Ca<sub>8</sub>MgGa<sub>2</sub> in Immm by r2SCAN => states at the Fermi level 0.49 per eV per atom